Computed values

- clean InAs(001)-β2(2×4), reaction CBr4(g) → CBr3* + Br* (dissociative adsorption; CBr3 goes to the As atom and Br to the In atom) at a threefold atom at the trench's edge and the dimer atom that it bears (bare In and bare As), 2.96 nm² cell: r2SCAN+rVV10 new C-As bond length in the product 2.00 Å, new Br-In bond length in the product 2.53 Å